DFT results

compound & method & chroma C* & lightness L* & redness a* & yellowness b* & least plasma energy over polarisations [eV] & ratio of the second-greatest to the greatest of the three principal plasma energies \\
\hline
hexagonal Co$_{2}$Ge & r2SCAN & 5 & 76.1 & 2 & 5 & 1.86 & 0.79 \\